Relaxed structures from a DFT study of the reaction H* + H* → H2(g) (recombinative desorption) at facing atoms of two dimer rows (Ge-H and Sn-H) on otherwise clean Ge(001)-2×1

They can include metastable forms and reference structures, such as a clean host or a free molecule. Learned potentials proposed many of the starting structures, and made any amorphous part.

A slab (Ge111H34Sn), relaxed in r2SCAN+rVV10 with the first 64 atoms held:
146
Lattice="16.001 0 0 0 16.001 0 0 0 25" pbc="T T F"
H 2 0.829 6
H 6 0.829 6
H 10.001 0.829 6
H 14.001 0.829 6
H 2 3.171 6
H 6 3.171 6
H 10.001 3.171 6
H 14.001 3.171 6
H 2 4.829 6
H 6 4.829 6
H 10.001 4.829 6
H 14.001 4.829 6
H 2 7.171 6
H 6 7.171 6
H 10.001 7.171 6
H 14.001 7.171 6
H 2 8.83 6
H 6 8.83 6
H 10.001 8.83 6
H 14.001 8.83 6
H 2 11.172 6
H 6 11.172 6
H 10.001 11.172 6
H 14.001 11.172 6
H 2 12.83 6
H 6 12.83 6
H 10.001 12.83 6
H 14.001 12.83 6
H 2 15.172 6
H 6 15.172 6
H 10.001 15.172 6
H 14.001 15.172 6
Ge 2 2 7
Ge 6 2 7
Ge 10.001 2 7
Ge 14.001 2 7
Ge 2 6 7
Ge 6 6 7
Ge 10.001 6 7
Ge 14.001 6 7
Ge 2 10.001 7
Ge 6 10.001 7
Ge 10.001 10.001 7
Ge 14.001 10.001 7
Ge 2 14.001 7
Ge 6 14.001 7
Ge 10.001 14.001 7
Ge 14.001 14.001 7
Ge 0 2 8.414
Ge 4 2 8.414
Ge 8.001 2 8.414
Ge 12.001 2 8.414
Ge 0 6 8.414
Ge 4 6 8.414
Ge 8.001 6 8.414
Ge 12.001 6 8.414
Ge 0 10.001 8.414
Ge 4 10.001 8.414
Ge 8.001 10.001 8.414
Ge 12.001 10.001 8.414
Ge 0 14.001 8.414
Ge 4 14.001 8.414
Ge 8.001 14.001 8.414
Ge 12.001 14.001 8.414
Ge 4.074 0 9.825
Ge 7.996 0 9.818
Ge 12.059 0 9.82
Ge 15.984 0 9.831
Ge 4.022 4.004 9.833
Ge 7.959 3.996 9.817
Ge 12.002 3.995 9.816
Ge 15.933 4.001 9.827
Ge 4.07 8 9.827
Ge 7.997 8.001 9.828
Ge 12.046 8 9.821
Ge 15.97 8.001 9.825
Ge 4.023 11.997 9.832
Ge 7.959 12.005 9.818
Ge 12.002 12.006 9.816
Ge 15.933 12 9.827
Ge 2.042 0.001 11.144
Ge 10.032 0.001 11.145
Ge 2.022 8.002 11.131
Ge 1.964 4.008 11.152
Ge 9.978 4.01 11.159
Ge 10.031 8.001 11.164
Ge 1.965 11.995 11.151
Ge 9.979 11.99 11.159
Ge 6.043 0 11.325
Ge 14.022 0 11.331
Ge 5.997 3.994 11.316
Ge 13.954 3.991 11.315
Ge 6.034 8 11.334
Ge 14.01 8 11.325
Ge 5.997 12.007 11.316
Ge 13.953 12.009 11.315
Ge 1.997 2.006 12.545
Ge 10.004 1.996 12.531
Ge 2 6.026 12.542
Ge 9.974 5.998 12.544
Ge 2.001 9.978 12.541
Ge 9.973 10.004 12.546
Ge 1.997 13.997 12.543
Ge 10.004 14.004 12.527
Ge 6.031 1.998 12.784
Ge 13.968 1.999 12.787
Ge 6.1 5.982 12.776
Ge 13.928 5.986 12.769
Ge 6.099 10.019 12.775
Ge 13.929 10.014 12.768
Ge 6.032 14.003 12.785
Ge 13.967 14.001 12.788
Ge 3.987 5.926 14.047
Ge 3.986 10.076 14.048
Ge 3.944 1.823 14.122
Ge 11.894 1.875 14.144
Ge 0.061 2.105 14.117
Ge 8.103 2.136 14.139
Ge 0.022 5.821 14.081
Ge 11.873 6.156 14.146
Ge 11.874 9.843 14.148
Ge 0.023 10.167 14.078
Ge 0.062 13.884 14.116
Ge 8.105 13.863 14.136
Ge 11.892 14.124 14.142
Ge 3.943 14.178 14.121
Ge 8.151 5.948 14.161
Ge 8.149 10.052 14.162
Ge 8.99 -0.001 14.92
Ge 2.986 3.893 14.915
Ge 10.988 4.014 14.904
Ge 0.644 7.995 14.946
Ge 10.986 11.985 14.903
Ge 2.985 12.108 14.917
Ge 0.981 15.995 14.921
Ge 8.8 7.999 15.356
Sn 3.267 8 15.476
Ge 3.377 0 15.748
Ge 0.59 3.983 15.724
Ge 8.612 4.023 15.727
Ge 0.589 12.007 15.725
Ge 8.612 11.977 15.726
Ge 11.38 -0.001 15.754
Ge 11.351 8 15.798
H 8.097 7.997 16.734
H 3.687 8.001 17.14

A slab (Ge111H36Sn), relaxed in r2SCAN+rVV10 with the first 64 atoms held:
148
Lattice="16.001 0 0 0 16.001 0 0 0 25" pbc="T T F"
H 2 0.829 6
H 6 0.829 6
H 10.001 0.829 6
H 14.001 0.829 6
H 2 3.171 6
H 6 3.171 6
H 10.001 3.171 6
H 14.001 3.171 6
H 2 4.829 6
H 6 4.829 6
H 10.001 4.829 6
H 14.001 4.829 6
H 2 7.171 6
H 6 7.171 6
H 10.001 7.171 6
H 14.001 7.171 6
H 2 8.83 6
H 6 8.83 6
H 10.001 8.83 6
H 14.001 8.83 6
H 2 11.172 6
H 6 11.172 6
H 10.001 11.172 6
H 14.001 11.172 6
H 2 12.83 6
H 6 12.83 6
H 10.001 12.83 6
H 14.001 12.83 6
H 2 15.172 6
H 6 15.172 6
H 10.001 15.172 6
H 14.001 15.172 6
Ge 2 2 7
Ge 6 2 7
Ge 10.001 2 7
Ge 14.001 2 7
Ge 2 6 7
Ge 6 6 7
Ge 10.001 6 7
Ge 14.001 6 7
Ge 2 10.001 7
Ge 6 10.001 7
Ge 10.001 10.001 7
Ge 14.001 10.001 7
Ge 2 14.001 7
Ge 6 14.001 7
Ge 10.001 14.001 7
Ge 14.001 14.001 7
Ge 0 2 8.414
Ge 4 2 8.414
Ge 8.001 2 8.414
Ge 12.001 2 8.414
Ge 0 6 8.414
Ge 4 6 8.414
Ge 8.001 6 8.414
Ge 12.001 6 8.414
Ge 0 10.001 8.414
Ge 4 10.001 8.414
Ge 8.001 10.001 8.414
Ge 12.001 10.001 8.414
Ge 0 14.001 8.414
Ge 4 14.001 8.414
Ge 8.001 14.001 8.414
Ge 12.001 14.001 8.414
Ge 4.013 0 9.828
Ge 7.94 0 9.823
Ge 12.011 0 9.828
Ge 15.936 0 9.822
Ge 4.052 3.999 9.824
Ge 7.985 3.996 9.818
Ge 12.054 3.997 9.82
Ge 15.982 3.999 9.822
Ge 4.02 8 9.825
Ge 7.948 8.001 9.826
Ge 12.023 8 9.823
Ge 15.957 8.001 9.831
Ge 4.052 12.002 9.825
Ge 7.986 12.005 9.818
Ge 12.054 12.004 9.82
Ge 15.983 12.003 9.822
Ge 1.963 0 11.147
Ge 2.018 4.012 11.149
Ge 10.023 4.002 11.141
Ge 9.982 8 11.145
Ge 2.019 11.991 11.15
Ge 10.023 12.001 11.143
Ge 9.966 0 11.154
Ge 1.988 8 11.162
Ge 5.977 0 11.33
Ge 13.973 0 11.331
Ge 6.03 3.994 11.316
Ge 14.023 3.997 11.319
Ge 5.979 8 11.333
Ge 13.986 8 11.328
Ge 6.03 12.006 11.316
Ge 14.022 12.003 11.319
Ge 2.004 2.006 12.529
Ge 10.008 2.006 12.537
Ge 2.048 5.996 12.543
Ge 10.044 5.993 12.514
Ge 2.047 10.005 12.541
Ge 10.044 10.008 12.513
Ge 2.005 13.997 12.534
Ge 10.008 13.997 12.541
Ge 6.008 2 12.789
Ge 14.004 2.002 12.789
Ge 5.986 5.982 12.78
Ge 13.972 5.989 12.78
Ge 5.985 10.018 12.78
Ge 13.971 10.011 12.781
Ge 6.009 14 12.788
Ge 14.004 13.998 12.788
Ge 0.091 1.861 14.127
Ge 8.093 1.86 14.136
Ge 3.919 2.109 14.121
Ge 11.922 2.13 14.133
Ge 3.914 5.825 14.13
Ge 11.887 5.906 14.124
Ge 0.084 6.025 14.071
Ge 8.104 6.023 14.063
Ge 0.084 9.976 14.071
Ge 8.104 9.976 14.063
Ge 11.885 10.094 14.123
Ge 3.913 10.175 14.129
Ge 3.922 13.891 14.125
Ge 11.925 13.871 14.135
Ge 0.089 14.139 14.13
Ge 8.092 14.14 14.138
Ge 3.012 -0.001 14.901
Ge 11.023 -0.001 14.918
Ge 1.045 3.951 14.94
Ge 9.051 3.953 14.94
Ge 1.044 12.049 14.94
Ge 9.051 12.047 14.94
Ge 8.84 8 15.324
Ge 11.335 8 15.29
Ge 0.701 8 15.388
Sn 3.369 8 15.491
Ge 0.625 0 15.743
Ge 8.632 0 15.748
Ge 3.433 3.961 15.744
Ge 11.434 4.016 15.74
Ge 3.432 12.037 15.744
Ge 11.434 11.984 15.739
H 8.252 8 16.744
H 15.966 8 16.737
H 11.794 8.001 16.761
H 3.877 8.002 17.136

A slab (Ge111H34Sn), relaxed in r2SCAN+rVV10 with the first 64 atoms held:
146
Lattice="16.001 0 0 0 16.001 0 0 0 25" pbc="T T F"
H 2 0.829 6
H 6 0.829 6
H 10.001 0.829 6
H 14.001 0.829 6
H 2 3.171 6
H 6 3.171 6
H 10.001 3.171 6
H 14.001 3.171 6
H 2 4.829 6
H 6 4.829 6
H 10.001 4.829 6
H 14.001 4.829 6
H 2 7.171 6
H 6 7.171 6
H 10.001 7.171 6
H 14.001 7.171 6
H 2 8.83 6
H 6 8.83 6
H 10.001 8.83 6
H 14.001 8.83 6
H 2 11.172 6
H 6 11.172 6
H 10.001 11.172 6
H 14.001 11.172 6
H 2 12.83 6
H 6 12.83 6
H 10.001 12.83 6
H 14.001 12.83 6
H 2 15.172 6
H 6 15.172 6
H 10.001 15.172 6
H 14.001 15.172 6
Ge 2 2 7
Ge 6 2 7
Ge 10.001 2 7
Ge 14.001 2 7
Ge 2 6 7
Ge 6 6 7
Ge 10.001 6 7
Ge 14.001 6 7
Ge 2 10.001 7
Ge 6 10.001 7
Ge 10.001 10.001 7
Ge 14.001 10.001 7
Ge 2 14.001 7
Ge 6 14.001 7
Ge 10.001 14.001 7
Ge 14.001 14.001 7
Ge 0 2 8.414
Ge 4 2 8.414
Ge 8.001 2 8.414
Ge 12.001 2 8.414
Ge 0 6 8.414
Ge 4 6 8.414
Ge 8.001 6 8.414
Ge 12.001 6 8.414
Ge 0 10.001 8.414
Ge 4 10.001 8.414
Ge 8.001 10.001 8.414
Ge 12.001 10.001 8.414
Ge 0 14.001 8.414
Ge 4 14.001 8.414
Ge 8.001 14.001 8.414
Ge 12.001 14.001 8.414
Ge 4.008 0 9.82
Ge 7.933 0 9.823
Ge 12.018 0 9.831
Ge 15.941 0 9.818
Ge 4.043 3.999 9.823
Ge 7.977 4.002 9.827
Ge 12.071 4 9.823
Ge 15.997 3.997 9.818
Ge 3.999 8 9.828
Ge 7.925 8.001 9.825
Ge 12.036 8 9.823
Ge 15.96 8.001 9.83
Ge 4.043 12.002 9.823
Ge 7.977 11.999 9.828
Ge 12.071 12.001 9.823
Ge 15.997 12.005 9.818
Ge 1.967 -0.001 11.14
Ge 9.963 -0.001 11.146
Ge 10.035 3.993 11.137
Ge 9.976 7.999 11.117
Ge 10.035 12.007 11.138
Ge 2.019 4.019 11.162
Ge 1.975 8 11.182
Ge 2.019 11.983 11.162
Ge 5.967 0 11.323
Ge 13.98 0 11.331
Ge 6.013 3.998 11.321
Ge 14.043 3.994 11.317
Ge 5.958 8 11.336
Ge 13.991 8 11.331
Ge 6.013 12.003 11.321
Ge 14.043 12.006 11.317
Ge 1.996 1.998 12.52
Ge 10.007 2.003 12.541
Ge 10.003 6.01 12.513
Ge 10.004 9.988 12.513
Ge 1.997 14.003 12.524
Ge 10.007 13.997 12.543
Ge 2.035 5.996 12.569
Ge 2.034 10.005 12.567
Ge 5.977 1.998 12.784
Ge 14.032 2.001 12.788
Ge 5.921 5.987 12.785
Ge 14.066 5.986 12.776
Ge 5.92 10.013 12.787
Ge 14.065 10.015 12.778
Ge 5.978 14.003 12.782
Ge 14.032 14 12.786
Ge 0.109 1.878 14.136
Ge 8.068 1.851 14.121
Ge 3.898 2.119 14.124
Ge 11.938 2.12 14.117
Ge 11.956 5.835 14.075
Ge 8.045 5.999 14.052
Ge 8.045 9.999 14.052
Ge 11.956 10.172 14.077
Ge 3.901 13.884 14.126
Ge 11.939 13.887 14.118
Ge 0.108 14.121 14.138
Ge 8.067 14.147 14.121
Ge 3.878 5.88 14.17
Ge 0.116 6.156 14.162
Ge 0.116 9.844 14.162
Ge 3.876 10.123 14.169
Ge 3.005 0.001 14.898
Ge 11.024 0.003 14.915
Ge 9.018 3.94 14.932
Ge 1.018 4.012 14.91
Ge 11.249 8.003 14.904
Ge 1.017 11.987 14.91
Ge 9.017 12.058 14.931
Ge 8.774 7.999 15.269
Sn 3.164 8.002 15.557
Ge 0.62 -0.001 15.747
Ge 8.629 -0.001 15.738
Ge 3.397 3.974 15.73
Ge 11.415 3.998 15.729
Ge 3.397 12.028 15.73
Ge 11.415 12.009 15.73
Ge 0.418 8 15.852
H 8.416 7.999 16.762
H 3.972 8.004 17.088

A slab (Ge111H34Sn), relaxed in r2SCAN+rVV10 with the first 64 atoms held:
146
Lattice="16.001 0 0 0 16.001 0 0 0 25" pbc="T T F"
H 2 0.829 6
H 6 0.829 6
H 10.001 0.829 6
H 14.001 0.829 6
H 2 3.171 6
H 6 3.171 6
H 10.001 3.171 6
H 14.001 3.171 6
H 2 4.829 6
H 6 4.829 6
H 10.001 4.829 6
H 14.001 4.829 6
H 2 7.171 6
H 6 7.171 6
H 10.001 7.171 6
H 14.001 7.171 6
H 2 8.83 6
H 6 8.83 6
H 10.001 8.83 6
H 14.001 8.83 6
H 2 11.172 6
H 6 11.172 6
H 10.001 11.172 6
H 14.001 11.172 6
H 2 12.83 6
H 6 12.83 6
H 10.001 12.83 6
H 14.001 12.83 6
H 2 15.172 6
H 6 15.172 6
H 10.001 15.172 6
H 14.001 15.172 6
Ge 2 2 7
Ge 6 2 7
Ge 10.001 2 7
Ge 14.001 2 7
Ge 2 6 7
Ge 6 6 7
Ge 10.001 6 7
Ge 14.001 6 7
Ge 2 10.001 7
Ge 6 10.001 7
Ge 10.001 10.001 7
Ge 14.001 10.001 7
Ge 2 14.001 7
Ge 6 14.001 7
Ge 10.001 14.001 7
Ge 14.001 14.001 7
Ge 0 2 8.414
Ge 4 2 8.414
Ge 8.001 2 8.414
Ge 12.001 2 8.414
Ge 0 6 8.414
Ge 4 6 8.414
Ge 8.001 6 8.414
Ge 12.001 6 8.414
Ge 0 10.001 8.414
Ge 4 10.001 8.414
Ge 8.001 10.001 8.414
Ge 12.001 10.001 8.414
Ge 0 14.001 8.414
Ge 4 14.001 8.414
Ge 8.001 14.001 8.414
Ge 12.001 14.001 8.414
Ge 4.013 0 9.827
Ge 7.938 0 9.821
Ge 12.012 0 9.826
Ge 15.937 0 9.821
Ge 4.051 3.999 9.824
Ge 7.986 3.997 9.817
Ge 12.053 3.998 9.822
Ge 15.985 3.999 9.822
Ge 4.019 8 9.828
Ge 7.947 8.001 9.829
Ge 12.023 8 9.823
Ge 15.957 8.001 9.832
Ge 4.051 12.001 9.824
Ge 7.987 12.005 9.818
Ge 12.053 12.003 9.822
Ge 15.986 12.002 9.823
Ge 1.963 0 11.145
Ge 9.965 -0.001 11.147
Ge 10.024 4.001 11.147
Ge 9.982 8 11.147
Ge 10.024 12 11.148
Ge 2.019 4.014 11.154
Ge 1.986 8 11.168
Ge 2.019 11.988 11.155
Ge 5.976 0 11.329
Ge 13.973 0 11.327
Ge 6.03 3.991 11.312
Ge 14.024 3.994 11.317
Ge 5.978 8 11.337
Ge 13.984 8 11.328
Ge 6.03 12.009 11.312
Ge 14.024 12.006 11.317
Ge 2.002 2.003 12.528
Ge 10.006 2.001 12.533
Ge 10.034 6 12.525
Ge 10.034 10 12.524
Ge 2.002 13.999 12.532
Ge 10.006 14.001 12.536
Ge 2.057 6.002 12.556
Ge 2.056 9.998 12.554
Ge 6.006 1.999 12.788
Ge 14.005 2 12.786
Ge 5.985 5.976 12.776
Ge 13.978 5.989 12.777
Ge 5.985 10.024 12.777
Ge 13.977 10.012 12.777
Ge 6.006 14.001 12.786
Ge 14.006 14.001 12.785
Ge 0.089 1.859 14.127
Ge 8.092 1.857 14.132
Ge 3.917 2.112 14.12
Ge 11.921 2.125 14.124
Ge 3.926 5.818 14.136
Ge 11.899 5.901 14.123
Ge 0.075 6.038 14.086
Ge 8.092 6.021 14.073
Ge 0.075 9.961 14.086
Ge 8.092 9.98 14.072
Ge 11.898 10.1 14.123
Ge 3.925 10.183 14.136
Ge 3.92 13.89 14.122
Ge 11.924 13.877 14.126
Ge 0.087 14.141 14.128
Ge 8.09 14.144 14.134
Ge 3.011 0 14.898
Ge 11.02 0 14.916
Ge 9.051 3.95 14.929
Ge 1.035 3.955 14.929
Ge 1.034 12.045 14.928
Ge 9.05 12.051 14.929
Ge 8.842 8 15.326
Ge 11.349 8.001 15.299
Ge 0.699 8 15.434
Sn 3.4 8.001 15.492
Ge 0.624 0 15.743
Ge 8.63 0 15.75
Ge 3.421 3.957 15.745
Ge 11.433 4.007 15.729
Ge 3.42 12.043 15.744
Ge 11.432 11.994 15.728
H 8.244 8 16.743
H 3.922 8.002 17.134
